monoclinic AgMn4O8 (silver manganese oxide) in P2/m / r²SCAN / net magnetic moment: 0.08 μB per atom
tetragonal Al2CN in P-4m2 / G₀W₀@r2SCAN / inelastic mean free path of electrons at 5 eV by G0W0: 5.0 nm / lifetime of holes at 2 eV by G0W0: 4.1 fs / inelastic mean free path of holes at 2 eV by G0W0: 1.5 nm